First-principles data

Mn_{Si} in tetragonal tribarium silicate (Ba3SiO5) (space group I4/mcm) (1 in 4) was studied in PBEsol, where its total spin moment ms of the cell equals 3 μ_B and its maximum local spin moment equals 2.164 μ_B.
Within mBEEF, Sb_{Si} in orthorhombic zinc metasilicate (ZnSiO3) (space group Ibam) (1 in 8) is found to have a total spin moment ms of the cell of 1 μ_B and a maximum local spin moment of 0.224 μ_B.
Within OFR2, Cu substituting for Zn (next to 4 Se) in Hg4Zn2Se3Te3 (space group P3m1) (1 in 6) (remark: doubtful: the moment doesn't fit the electron count, so bands are partly filled on this k-mesh) is found to have a total spin moment ms of the cell of 0.778 μ_B and a maximum local spin moment of 0.183 μ_B.
Within r²SCAN+D3(BJ)-ATM, K substituting for Sr in SrBi2O4 (space group C2/m) (1 in 4) is found to have a total spin moment ms of the cell of 1 μ_B and a maximum local spin moment of 0.306 μ_B.
Ta substituting for W in CaWO4 (space group C2/c) (1 in 4) was studied in TASK, where its total spin moment ms of the cell equals 1 μ_B and its maximum local spin moment equals 0.155 μ_B.
Within PBEsol, a neutral Br-on-Pd antisite in K5PdO2Br (space group P4/mmm) (36-atom cell) is found to have a total spin moment ms of the cell of 0.962 μ_B and a maximum local spin moment of 0.013 μ_B.
V_{As}^{0} (next to 3 Al and 1 In) in trigonal InAl3P2As2 (space group P3m1) (72-atom cell) was studied in PBEsol (remark: doubtful: the moment doesn't fit the electron count, so bands are partly filled on this k-mesh), where its total spin moment ms of the cell equals 0.750 μ_B and its maximum local spin moment equals 0.061 μ_B.
V_{F}^{0} in cubic FeZrF6 (32-atom cell) was studied in r²SCAN+rVV10, where its total spin moment ms of the cell equals 15 μ_B and its maximum local spin moment equals 3.582 μ_B.
Within r2SCAN, Na substituting for Sr (4-fold site) in SrHfO3 (space group Cmcm) (25% Na) is found to have a total spin moment ms of the cell of 1 μ_B and a maximum local spin moment of 0.141 μ_B.
Within r²SCAN+D3(BJ)-ATM, a neutral Sc vacancy (site 2 of 2) in Sc2In3N5 (space group R3m) (30-atom cell) is found to have a total spin moment ms of the cell of 3 μ_B and a maximum local spin moment of 0.729 μ_B.
Within r²SCAN+D3(BJ), V_{Ga}^{0} (site 1 of 6) in rhombohedral InGa6P5As2 (space group R3m) (42-atom cell) (remark: doubtful: the moment doesn't fit the electron count, so bands are partly filled on this k-mesh) is found to have a total spin moment ms of the cell of 1.625 μ_B and a maximum local spin moment of 0.293 μ_B.
Within MS0, a neutral Se vacancy (site 2 of 5) in Hf4S3Se5 (space group Pm) (24-atom cell) (remark: doubtful: the moment doesn't fit the electron count, so bands are partly filled on this k-mesh) is found to have a total spin moment ms of the cell of 1.776 μ_B and a maximum local spin moment of 0.261 μ_B.
S_{Br} in a sheet of CdMn2Br6 (1 in 24) was studied in r²SCAN+rVV10, where its total spin moment ms of the cell equals 39 μ_B and its maximum local spin moment equals 4.605 μ_B.
V_{P}^{0} (site 3 of 7) in monoclinic Ga4Al4NP7 (space group Cm) (32-atom cell) was studied in r2SCAN (remark: doubtful: the moment doesn't fit the electron count, so bands are partly filled on this k-mesh), where its total spin moment ms of the cell equals 0.556 μ_B and its maximum local spin moment equals 0.072 μ_B.
V_{La}^{0} in hexagonal LaZn3N3 (space group P6_3/mmc) (42-atom cell) was studied in r2SCAN (remark: doubtful: the moment doesn't fit the electron count, so bands are partly filled on this k-mesh), where its total spin moment ms of the cell equals 1.136 μ_B and its maximum local spin moment equals 0.132 μ_B.
Within PBEsol+SOC, Cl_{F} (next to 1 Fe and 2 Mg) in monoclinic MgFeF4 (space group C2/c) (1 in 16) is found to have a total spin moment ms of the cell of 15.99 μ_B, a maximum local spin moment of 3.662 μ_B and a largest orbital moment magnitude on any atom of 0.118 μ_B.
N_{S} in hexagonal W3MoS2Se6 (space group P-6m2) (1 in 6) was studied in rVV10 (remark: doubtful), where its total spin moment ms of the cell equals 0.109 μ_B and its maximum local spin moment equals 0.019 μ_B.
Within mTASK, Y_{Am} in a sheet of americium oxybromide (AmOBr) (25% Y) is found to have a total spin moment ms of the cell of 18 μ_B and a maximum local spin moment of 6.111 μ_B.
V_{V}^{0} in cubic RbVN2 (space group Fd-3m) (32-atom cell) was studied in BEEF-vdW (remark: doubtful), where its total spin moment ms of the cell equals 0.333 μ_B and its maximum local spin moment equals 0.038 μ_B.
Rb_{Ba} (9-fold site) in rhombohedral Ba3Sc4O9 (space group R-3m) (8.33% Rb) was studied in PBEsol (remark: doubtful: the moment doesn't fit the electron count, so bands are partly filled on this k-mesh), where its total spin moment ms of the cell equals 0.654 μ_B and its maximum local spin moment equals 0.032 μ_B.
Within PBEsol+U, F_{i}^{0} in monoclinic Mg5MnS6 (space group C2/m) (36-atom cell) is found to have a total spin moment ms of the cell of 14 μ_B and a maximum local spin moment of 4.551 μ_B.
Within r2SCAN, Rb_{i}^{0} in triclinic Rb4CuSi2O7 (space group P-1) (28-atom cell) is found to have a total spin moment ms of the cell of 1 μ_B and a maximum local spin moment of 0.613 μ_B.
I_{Te} in tetragonal Cd4MnSe4Te (space group I-4) (1 in 4) was studied in PBEsol (remark: doubtful: the moment doesn't fit the electron count, so bands are partly filled on this k-mesh), where its total spin moment ms of the cell equals 19.25 μ_B and its maximum local spin moment equals 4.123 μ_B.
I_{Te} (next to 1 Cd and 3 Mg) in trigonal Mg3Cd3S4Te2 (space group P3m1) (1 in 8) was studied in LDA (remark: doubtful), where its total spin moment ms of the cell equals 0.000 μ_B and its maximum local spin moment equals 0.000 μ_B.